| Formula | System | Method | Remark | Hf 4f binding energy shift relative to the average inside the defect-free amorphous HfO2 [eV] |
|---|---|---|---|---|
| HfO2 on SiO2 (both amorphous) | Hf atom (bonded to 6 O at 2.01 to 2.22 Å; 4.2 Å from the defect's centre; 1.5 Å into the amorphous HfO2 from the interface) at interstitial O (charge -2; 0.3 Å into the amorphous SiO2 from the interface) in a stack | HSE06 ΔSCF | atoms' shifts narrowly missed their lab check; one small model of the interface; includes a wider rearrangement of the stack; atoms move off their sites; the frozen core made Hf's shifts 21% too large in test molecules | -0.51 |